formula	functional	result
CO_ads on ruthenium (10-11)	rev-vdW-DF2	ΔE_ZPE upon adsorption 0.04 eV; net Bader charge of the adsorbate -0.57 e; adsorption-induced work function shift Δφ for a surface area of 0.93 nm² per adsorbate 0.36 eV; highest unscaled harmonic adsorbate frequency ω_max 1580 cm⁻¹
SiO_ads on molybdenum (321)	rev-vdW-DF2	ΔE_ZPE upon adsorption 0.04 eV; net Bader charge of the adsorbate -0.89 e; adsorption-induced work function shift Δφ for a surface area of 1.11 nm² per adsorbate 0.13 eV; highest unscaled harmonic adsorbate frequency ω_max 643 cm⁻¹
cyclo[CH2CH2CH2CH2CH2] adsorbed on Si-terminated C49-TiSi2(021) (axes a < c < b)	rev-vdW-DF2	ΔE_ZPE upon adsorption 0 eV; net Bader charge of the adsorbate -0.06 e; adsorption-induced work function shift Δφ for a surface area of 1.36 nm² per adsorbate -0.08 eV; highest unscaled harmonic adsorbate frequency ω_max 2992 cm⁻¹